First-principles data

DD-PBE0 on HSE06 geometries predicts that Pt on Mg's site in MgO [Fm-3m] (charge 0, spin 1, about Oh symmetry, nucleus: Mg with 6 O at 2.10 to 2.12 Å, 2.99 Å from the atom with the most spin, mean of 12 alike) has a ²⁵Mg quadrupolar coupling constant CQ of 1.76 MHz and a spin-up minus spin-down electron count in the atom's Voronoi cell of -0.003 electrons.
PBEsol on HSE06 geometries predicts that F on C's site next to Mg on Si's site in 4H-SiC [P63mc] (4H polytype, charge 0, spin 1/2, on the hexagonal site of C and the quasi-cubic site of Si, about C1 symmetry, nucleus: Mg with 1 F at 2.06 Å and 3 C at 2.06 to 2.07 Å, part of the defect, 3.26 Å from the atom with the most spin) (remark: this charge is never the stable one) has a ²⁵Mg quadrupolar coupling constant CQ of 21.0 MHz and a spin-up minus spin-down electron count in the atom's Voronoi cell of 0.029 electrons.